Simulation summary

At the r2SCAN meta-GGA level, the complex formed by substitutional Cl on the O site and substitutional Ga on the Al site (ClO–GaAl) in alpha-Al2O3 in R-3c (charge +1) (remark: such values missed their lab check, which had only other elements) shows an initial-state Al 2p BE shift vs. pristine bulk (one atom at 2.4 Å from the defect center, lower-valued of 2 distinct environments there) of 0.54 eV, an initial-state Al 2p core-level binding energy shift relative to the pristine crystal for an atom 2.4 Å from the defect center (higher value of 2 inequivalent site types at that distance) of 0.67 eV, an initial-state shift in Al 2p core-electron binding energy (ΔCEBE) from its perfect-crystal value, for a single atom 3.0 Å from the defect center of 0.52 eV and an initial-state shift in Al 2p core-electron binding energy (ΔCEBE) from its perfect-crystal value, for a single atom 3.5 Å from the defect center of 0.36 eV.